When VSi2/ZnO(0001) is calculated with r2SCAN with HSE06 band edges (remark: this method failed its lab check), the electron barrier is -0.72 eV and the hole barrier is 3.22 eV.
When Pm-3m RuAl(110) on F-43m SiC(110) is calculated with r2SCAN+rVV10 with HSE06 band edges (remark: this method failed a lab check: a barrier's change between two metals on one substrate), the electron barrier is 0.87 eV and the hole barrier is 1.35 eV.
When V2H/AlN(0001) is calculated with r2SCAN with HSE06 band edges (remark: this method failed its lab check), the electron barrier is 2.13 eV and the hole barrier is 3.48 eV.
We ran r2SCAN with HSE06 band edges on Au3Cu on ZnSe(001) (remark: this method failed its lab check) and found that its electron barrier is 1.18 eV and its hole barrier is 1.11 eV.